Simulation summary

formula  theory  q_Bader(ads) [e]  Δφ on adsorption at 1.05 nm² per adsorbate [eV]  highest adsorbate normal-mode frequency (harmonic approximation) [cm⁻¹]
BO adsorbed on Ni-terminated δ-Ni2Si(100) (axes b < a < c)  rev-vdW-DF2  -0.34  0.45  1589